Q: What does r2SCAN+U give for CrF₃ (Im-3, #204)?
A: The theoretical min. direct gap is 3.40 eV.

Q: What does r2SCAN give for ScInO3 (R-3)?
A: The theoretical min. direct gap is 4.09 eV.

Task: estimate the r2SCAN+rVV10 result for Ag₂UCl₆ (P-6, #174).
Answer: theoretical min. direct gap 0.99 eV

Task: estimate the HSE06 result for RbKS (Pnma, #62).
Answer: theoretical min. direct gap 3.29 eV